Computed values

Calculations on La3GaTe6 (space group Cmc21) with DFT-r2SCAN yield an E_f of -1.5 eV/atom.

With RPA, on RPBE's structures, we obtain for the (0 0 1) facet of tetragonal PaPd5Hg2 (space group P4/mmm) (sites: 2) a RPA adsorption energy of CO of 0.50 eV.

With DFT-r2SCAN, we obtain for the (0 1 3) facet of monoclinic Pt2GaSi (space group P21/m) a surface energy σ of 1.5 J m-2.

With r²SCAN+rVV10, we obtain for monoclinic K2BaB3CN2 (space group C2) (remark: the magnetic order is undecided) a maximum local magnetic moment of 0.07 μB, a volume magnetization μ_0M of 0.04 T and a magnitude of the spin polarization at the Fermi level of 24 %.

With r²SCAN+U, we obtain for orthorhombic Bi2Mg7NiO11 (space group Aem2) a maximum local magnetic moment of 1.65 μB, a volume magnetization μ_0M of 0.00 T and an energy change from FM to the most stable non-FM ordering of -78 meV per magnetic atom.

With RPBE, we obtain for the (0001) facet of trigonal ScSe2 (space group P-3m1) (slab: large) an E_ad of O using RPBE of 1.08 eV.

With DFT-r2SCAN, we obtain for Ca9ReO9 (space group P4/mmm) a mean atomic volume of 14 Å^3/atom.

Calculations on rhombohedral CsSmS2 (space group R-3m) with DFT-r2SCAN (remark: 4f levels left out) yield a calculated E_g^dir of 2.92 eV.

Calculations on rhombohedral GaSbO3 (space group R-3) with rev-vdW-DF2 yield a mean atomic volume of 15 Å^3/atom.

With DFT (LDA), we obtain for TiNb2S6 (space group P-3m1) a shear modulus of 40 GPa and a modulus of elasticity in tension of 99 GPa.

Calculations on trigonal MgTiTeO6 (space group P321) with DFT-HSE06 yield a calculated E_g^dir of 4.20 eV and a calculated band gap with SOC of 4.11 eV.

Calculations on orthorhombic Sr3RhZn2 (space group Pnma) with r²SCAN+rVV10 yield a density ρ of 4.65 g/cm^3, an energy above the convex hull of competing phases of -1 meV/atom, a crystal binding energy relative to isolated atoms of 2.79 eV/atom and a total DOS at the Fermi energy of 0.56 per eV per atom.

With DFT-r2SCAN, we obtain for tetragonal W2Be (space group I4/mcm) a modulus of elasticity in tension of 426 GPa.

With the study of a defect (r²SCAN, against HSE06's band edges), we obtain for P substituting for S (P_S) in hexagonal Y3CuSiS7 (space group P63) a ΔH_f of the defect at E_F = E_VBM + E_g/2 in its most favorable growth limit of 1.34 eV, an E_peak of the acceptor emission of 1.39 eV and a classical capture barrier height in the configuration coordinate diagram of 0.90 eV.

With DFT-r2SCAN, we obtain for the (210) surface of Zr2TiSi2 (space group P4/mbm) a surface energy σ of 2.2 J m-2.

With DFT-r2SCAN, we obtain for triclinic Mg16Sb8N23F (space group P1) a magnetization M of 0.0 Bohr magnetons per atom.